At the HSE06 level, Ag2InGaO4 (P2/m) (superlattice, 1/1 stacking) shows an orientationally averaged effective hole mass (harmonic average) of 0.714 m_e.
According to HLE17, stannite Cu2CdGeS4 has an orientationally averaged effective hole mass (harmonic average) of 0.613 m_e.
At the MS-B86bl level, Ag2SiSTe2 (Cmc21) shows an orientationally averaged effective hole mass (harmonic average) of 0.685 m_e.
At the SCAN level, rhombohedral perovskite KNbO3 (remark: doubtful) shows an orientationally averaged effective hole mass (harmonic average) of 1.680 m_e.
According to PBEsol, CsKCAs2 (C2/m) (superlattice, 2/2 stacking) (remark: doubtful) has an orientationally averaged effective hole mass (harmonic average) of 1.008 m_e.
At the HSE06 level, NaLiCa2Cl6 (R3) (superlattice, 1/1 stacking) shows an orientationally averaged effective hole mass (harmonic average) of 1.388 m_e.
At the PBEsol level, CsAlAsH (P3m1) shows an orientationally averaged effective hole mass (harmonic average) of 1.468 m_e, a G_H of 21.03 GPa, a VRH-averaged elastic modulus E of 52.53 GPa, a stiffness matrix element C11 of 79.80 GPa, a stiffness matrix element C12 of 24.39 GPa and a stiffness matrix element C13 of 18.66 GPa.
According to LDA, Sc2InAlN4 (Pm) (remark: doubtful) has an orientationally averaged effective hole mass (harmonic average) of 1.087 m_e.